DFT results

When Si3Ge5 [P-43m] is calculated with DFT (PBEsol) (remark: doubtful), the energy of mixing from Si and Ge in the Fd-3m structure is 14.02 meV/atom.
We ran DFT (PBEsol) on zinc-blende SiGe (remark: doubtful) and found that its energy of mixing from Si and Ge in the Fd-3m structure is 14.89 meV/atom.
We ran PBEsol0 on Si7Ge [P-43m] (remark: doubtful: it includes the strain energy of another functional's geometry) and found that its energy of mixing from Si and Ge in the Fd-3m structure is 5.894 meV/atom.
When Si5Ge3 [P-43m] is calculated with PET-MAD-S 1.6 (machine-learned potential), the energy of mixing from Si and Ge in the Fd-3m structure is 4.960 meV/atom.